{"formula": "NiTi7Si8", "sg": "Pm", "case": "-2.25% biaxial (001) strain at constant perpendicular cell length", "xc": "PBEsol", "N(E) within ~0.4 eV of EF [states/eV per atom]": 0.530, "E_strained − E_unstrained [meV/atom]": 19.15, "half-trace of the in-plane stress tensor (compression negative) [GPa]": -9.153}
{"formula": "Sn2NiPt", "sg": "P-3m1", "xc": "PBE", "ρ_calc [g/cm^3]": 10.62, "average nearest-neighbor distance ⟨dNN⟩ [Å]": 2.654, "unit-cell edge length a [Å]": 4.097, "c [Å]": 5.287, "mean bond length between the Ni site and its 8 nearest neighbours [Å]": 2.659}
{"formula": "SbVTe4", "sg": "P6_3/mmc", "xc": "PBE+D3(BJ)", "ρ_calc [g/cm^3]": 7.043, "average nearest-neighbor distance ⟨dNN⟩ [Å]": 2.861, "unit-cell edge length a [Å]": 3.728, "c [Å]": 26.76, "mean bond length between the Te site and its 3 nearest neighbours [Å]": 2.861}
{"formula": "In2PSb", "sg": "Cm", "case": "(001) in-plane biaxial strain of -1.5%", "xc": "PBE", "N(E) within ~0.2 eV of EF [states/eV per atom]": 0.399}
{"formula": "Sn3TiS3Se5", "sg": "P3m1", "xc": "HSE06", "calculated minimum direct band gap [eV]": 1.087}
{"formula": "lanthanum aluminum oxide (LaAlO3)", "sg": "Imma", "case": "(001) in-plane biaxial strain of -3%", "xc": "LDA", "harmonic mean of the directional hole effective masses [m_e]": 0.941}
{"formula": "GeSi2C2Sn", "sg": "Imm2", "xc": "PBE", "V/N [Å3/atom]": 15.4}
{"formula": "α′-InAg3", "xc": "SCAN", "remark": "doubtful", "N(E) within ~0.2 eV of EF [states/eV per atom]": 0.281}
{"formula": "GaSc3YN5", "sg": "R3m", "xc": "PBE", "remark": "doubtful", "mean clamped-ion dielectric constant": 10.75, "n∞ (orientational average)": 3.279}
{"formula": "B2 CoFe", "sg": "Pm-3m", "case": "at 3 GPa", "xc": "PBEsol", "calculated bandgap energy [eV]": 0.00, "observed": "CoFe (phase not stated) at ambient pressure: band gap 0 eV (metallic, no gap)"}
{"formula": "AlGaIn4As6", "sg": "Cm", "xc": "MACE-MPA-0 (machine-learned potential)", "shear modulus (VRH average) [GPa]": 23.46, "Young's modulus (Voigt–Reuss–Hill average) [GPa]": 61.79, "Hill-averaged Poisson ratio": 0.317, "hardness (Vickers, empirical estimate) [GPa]": 3.543, "longitudinal sound speed in the polycrystalline material [km/s]": 4.164, "transverse sound velocity vt of the polycrystalline aggregate [km/s]": 2.157}
{"formula": "Nb2CN", "sg": "Pmmn", "case": "-1% [001] uniaxial strain", "xc": "PBEsol", "V/N [Å3/atom]": 10.7}
{"formula": "SnZrPb2O6", "sg": "P4mm", "case": "P4mm site ordering, fraction of unlike pairs = 33%", "xc": "PET-OMat-S (machine-learned potential)", "energy difference ΔE with respect to the I4mm ordered configuration [meV/atom]": 9.640}
{"formula": "MgMnSe2", "sg": "R3m", "xc": "MACE-MPA-0 (machine-learned potential)", "remark": "not the ground state; without LO-TO splitting", "highest optical phonon frequency at Γ [cm⁻¹]": 259}
{"formula": "SnSTe", "case": "ultrathin sheet", "xc": "LDA", "remark": "doubtful", "WF [eV]": 5.26}
{"formula": "InYN2", "sg": "P-3m1", "case": "at p = 2 GPa", "xc": "HSE06@PBE", "calculated minimum direct band gap [eV]": 2.047}
{"formula": "GaNi2Nb8Si", "sg": "P422", "xc": "PBE", "remark": "doubtful: it includes the strain energy of another functional's geometry", "enthalpy of formation [eV/atom]": -0.26}
{"formula": "Mo7Ru", "sg": "Im-3m", "xc": "PBEsol", "V/N [Å3/atom]": 15.1}
{"formula": "SiGe5N8", "sg": "Pm", "case": "(001) in-plane biaxial strain of +0.5%", "xc": "vdW-DF2", "effective mass of electrons [m_e]": 0.30}
{"formula": "In2SeS", "sg": "Pmn2_1", "case": "at p = 2 GPa", "xc": "LDA", "calculated minimum direct band gap [eV]": 1.166}
{"formula": "Sn2Ge3S5", "sg": "C2/m", "xc": "PBE", "V/N [Å3/atom]": 22.1}
{"formula": "rhombohedral BaTiO3", "sg": "R3m", "xc": "PBEsol", "remark": "doubtful: it includes the strain energy of another functional's geometry", "enthalpy of formation [eV/atom]": -3.17, "observed": "BaTiO3 (P4mm): formation enthalpy -1659.8 kJ/mol (298 K)"}
{"formula": "Mo", "sg": "Im-3m", "xc": "r2SCAN", "compression modulus [GPa]": 273, "observed": "bulk modulus 267 GPa"}
{"formula": "GaInSc2O6", "sg": "P-3m1", "xc": "MACE-MPA-0+D3(BJ) (machine-learned potential)", "shear modulus (VRH average) [GPa]": 44.20, "Young's modulus (Voigt–Reuss–Hill average) [GPa]": 121.1, "single-crystal elastic constant C11 [GPa]": 230.3, "single-crystal elastic constant C12 [GPa]": 188.2, "single-crystal elastic constant C13 [GPa]": 81.12, "single-crystal elastic constant C33 [GPa]": 245.6}